Computed values

transition-state theory on RPBE//r2SCAN+rVV10 gives the reaction O-H* + (O)2Al(OiPr)* → (O)3Al* + iPrOH (later ligand exchange; following O-H* + AlMe2(OiPr) → O-AlMe(OiPr)* + CH4 and then O-H* + O-AlMe(OiPr)* → (O)2Al(OiPr)* + CH4; the grafted Al is bonded to two O, one OH and one Si of the surface) on amorphous SiO2 surface with an OH density of 4.1 nm⁻² (A = 1.45 nm² per surface cell) (remark: r2SCAN+rVV10 missed its lab check on barriers; one patch of a glass that a learned potential made; the products lie above the transition state) a log10 of the rate constant in s⁻¹ at 100 °C of 7.2, a log10 of the rate constant in s⁻¹ at 200 °C of 8.2, a log10 of the rate constant in s⁻¹ at 300 °C of 8.8 and a log10 of the rate constant in s⁻¹ at 400 °C of 9.3.
transition-state theory on HSE06-D3(BJ)//r2SCAN+rVV10 with a ωB97M-V cluster correction predicts that the reaction N-H* + GaMe3 → N-GaMe2* + CH4 (first ligand exchange) on Si(100)-2×1 saturated with coadsorbed NH2 and H (one pair per dimer, all NH2 on one side of the row) (in-plane supercell area of 1.18 nm²) (remark: r2SCAN+rVV10 missed its lab check on barriers) has a log10(k_f/s⁻¹) at 300 °C starting from the adsorbed pre-reaction complex of 2.4 and a log10(k_f/s⁻¹) at 400 °C starting from the adsorbed pre-reaction complex of 4.2.
transition-state theory on HSE06-D3(BJ)//r2SCAN+rVV10 with a ωB97M-V cluster correction gives the reaction SiHCl3(g) → SiHCl2* + Cl* (dissociative adsorption) at the two atoms of one dimer (bare Si and bare Si) on otherwise H-covered Si(001)-2×1, with one Ge atom in the nearest like top site that isn't bonded to the site (2.36 nm² cell) (remark: r2SCAN+rVV10 missed its lab check on barriers) a lg(k/s⁻¹), adsorbed state → TS, at 800 °C of 10.8 and a lg(k/s⁻¹), adsorbed state → TS, at 1000 °C of 11.0.